SnS2 in P6_3/mmc, No. 194, temperature: 600, doping: 20 / r2SCAN / transport effective mass of electrons for n = 10²⁰ cm⁻³ at 600 K: 0.51 m0 / complexity factor Nv*K* at an electron doping level of 10²⁰ cm⁻³ and T = 600 K: 3.8 / maximum n-type power factor along the best axis at 600 K (τ = 10 fs): 46.5 μW/(cm K²) / hole m*_cond at p = 10²⁰ cm⁻³ and 600 K: 1.33 m0 / Nv*K* for holes (p = 10²⁰ cm⁻³, T = 600 K): 10.1 / maximum p-type power factor along the best axis at 600 K (τ = 10 fs): 110.1 μW/(cm K²)
Cu2MgHfSe4 in Pm, No. 6, temperature: 600, doping: 20 / r2SCAN / transport effective mass of electrons for n = 10²⁰ cm⁻³ at 600 K: 0.68 m0 / complexity factor Nv*K* at an electron doping level of 10²⁰ cm⁻³ and T = 600 K: 4.1 / maximum n-type power factor along the best axis at 600 K (τ = 10 fs): 105.7 μW/(cm K²) / hole m*_cond at p = 10²⁰ cm⁻³ and 600 K: 0.86 m0 / Nv*K* for holes (p = 10²⁰ cm⁻³, T = 600 K): 1.9 / maximum p-type power factor along the best axis at 600 K (τ = 10 fs): 32.3 μW/(cm K²)